r²SCAN+rVV10 run on tetragonal Ba2IrN (space group P4/mmm) finished: ρλ product along the least favorable axis = 30.8 ×10⁻¹⁶ Ω m²
r²SCAN+rVV10 run on rhombohedral CsAmTe2 (space group R-3m) finished: Re(ε) at 633 nm = 5.5, imaginary permittivity ε″ at 633 nm = 3.3